NH2/NH-terminated β-Si3N4(0001) (6.0 NH2 nm⁻², 6.0 NH nm⁻²), band of the antisymmetric N-H stretch of hydrogen-bonded NH2 bonded to Si (one mode per cell) at the reacting site after the step N-H* + HfCp(NMe2)3 → N-Hf(C5H5)(NMe2)2* + HNMe2, 1.5 nm² per periodic cell | r2SCAN+rVV10 (remark: such values missed their lab check in r2SCAN+rVV10; the product may have lower forms; rough for a hydrogen-bonded group) | anharmonic frequency (Morse estimate): 3397 cm^-1